Crystal & Space group & Case & Method & Theoretical band gap [eV] & lab value \\
\hline
2H-MoTe2 & P63/mmc & - & HSE06 & 1.17 & band gap = 1.0 eV (2H) \\
trigonal Sn$_7$Ge$_3$PbSi & P3m1 & - & PBEsol & 0.00 & - \\
orthorhombic NiCu & Pmma & - & HSE12 & 0.00 & - \\
Cs2MoOBr5 & I4mm & on the lattice of Cs2MoOCl5 & HSE06 & 2.29 & - \\
hexagonal AuCoS$_2$ & P6$_3$/mmc & - & HSE06 & 1.29 & - \\
monoclinic PbSnSTe & C2/m & - & r2SCAN & 0.26 & - \\
tetragonal Mg$_2$ZnN$_2$ & I4/mmm & +2% uniaxial strain along [100], other dimensions held & r²SCAN+D4 & 0.65 & - \\
Al4InP3Se3 & Pmm2 & on the lattice of Al4GaP3Se3 & HSE06 & 1.81 & - \\
tetragonal ordered TiSi$_{0.5}$Sn$_{0.5}$ & I$\bar{4}$m2 & - & HSE06 & 0.00 & - \\
Al2WMo & P4mm & - & HSE06 & 0.00 & - \\
CdZnSeTe & R3m & - & r2SCAN & 1.17 & - \\
rhombohedral NaS & R3m & - & HSE06 & 2.26 & - \\